{"compound": "CsBa₂Pd₂Si₁₅", "space_group": "R3, No. 146", "method": "r2SCAN meta-GGA", "compression modulus [GPa]": 78}
{"compound": "Rb2BrCl5", "space_group": "P21/m", "system": "gap: G0W0", "method": "G0W0 from r2SCAN", "calculated Eg^dir (G0W0, no excitonic effects) [eV]": 5.36}
{"compound": "epsilon1-Cu3Ge", "space_group": "Pmmn", "method": "DFT (PBEsol)", "theoretical density [g/cm^3]": 8.95, "energy relative to competing phases [meV/atom]": -18, "N(EF) [per eV per atom]": 0.27}
{"compound": "Ca₃CoN₃", "space_group": "P6₃/m, No. 176", "method": "HSE06 hybrid DFT", "calculated VBM–CBM gap [eV]": 2.06}
{"compound": "Y₂O₂(O₂)", "space_group": "C2/m, No. 12", "method": "HSE06 hybrid DFT", "calculated minimum direct energy gap [eV]": 5.91, "calculated band gap including spin-orbit coupling [eV]": 5.74}
{"compound": "KAgTa2Si4O14", "space_group": "P21", "system": "(001) surface", "method": "r2SCAN meta-GGA", "IP [eV]": 5.53}
{"compound": "TlGdTi₂O₆", "space_group": "Pmc2₁, No. 26", "method": "r2SCAN meta-GGA", "mean atomic volume [Å³/atom]": 12.1}
{"compound": "Mn₂TiO₆", "space_group": "P4₂/mnm, No. 136", "method": "HSE06 hybrid DFT", "calculated minimum direct energy gap [eV]": 1.92}
{"compound": "MgZnSe2", "space_group": "P-4m2", "method": "G0W0 from r2SCAN (with r2SCAN's spin-orbit coupling added)", "calculated direct QP gap (G₀W₀+SOC) [eV]": 3.46, "calculated difference between the direct and fundamental band gaps (G0W0+SOC) [eV]": 0.00}
{"compound": "MgZrN₂", "space_group": "I4₁/amd, No. 141", "method": "G0W0 from r2SCAN (with r2SCAN's spin-orbit coupling added)", "calculated direct QP gap (G₀W₀+SOC) [eV]": 1.64, "calculated difference between the direct and fundamental band gaps (G0W0+SOC) [eV]": 0.00}
{"compound": "Mo₄P₃Te₂", "space_group": "P6₃/mmc, No. 194", "method": "r2SCAN+D4", "mean atomic volume [Å³/atom]": 17.7}
{"compound": "TlTaO3", "space_group": "Fd-3m", "method": "r2SCAN meta-GGA", "theoretical density [g/cm^3]": 9.50, "energy relative to competing phases [meV/atom]": -56, "atomisation energy per atom [eV per atom]": 6.19}
{"compound": "Sr₁₈NiTi₆Ge₂O₃₆", "space_group": "Fmmm, No. 69", "method": "r2SCAN meta-GGA", "net spin moment [Bohr magnetons per atom]": 0.00}
{"compound": "LiGe", "space_group": "I4₁/amd, No. 141", "method": "r2SCAN meta-GGA", "calculated VBM–CBM gap [eV]": 0.00}
{"compound": "As2TeS2", "space_group": "C2", "method": "HSE06 hybrid DFT", "calculated VBM–CBM gap [eV]": 1.70}
{"compound": "Cu₄Be₃Zn", "space_group": "P4/mmm, No. 123", "method": "r2SCAN meta-GGA", "degree of current spin polarization (negative when minority-spin dominated) [%]": 0.00, "minimum plasma frequency over all directions [eV]": 8.57, "highest Drude plasma frequency along any direction [eV]": 9.00, "resistivity scaling figure of merit ρ0 × λ [10⁻¹⁶ Ω m²]": 7.3, "(ρλ)_min (best transport axis) [10⁻¹⁶ Ω m²]": 7.0, "resistivity–mean free path product along the least favorable axis [10⁻¹⁶ Ω m²]": 8.0}